{"compound": "Ag1 N2 P1", "space_group": "I-42d", "system": "free holes", "method": "r2SCAN + spin-orbit coupling", "Seebeck coefficient at 600 K (doping 1e+18 per cm³) [μV/K]": 761, "Seebeck coefficient at 600 K (doping 1e+19 per cm³) [μV/K]": 563, "Seebeck coefficient at 600 K (doping 1e+20 per cm³) [μV/K]": 368, "Seebeck coefficient at 600 K (doping 1e+21 per cm³) [μV/K]": 198}
{"compound": "Be1 P2 Sn1", "space_group": "I-42d", "method": "r2SCAN", "remark": "signs depend on the cell's orientation", "electrons' part of the Pockels coefficient (r63) [pm/V]": -1.19, "electrons' part of the Pockels coefficient (r41) [pm/V]": -1.26}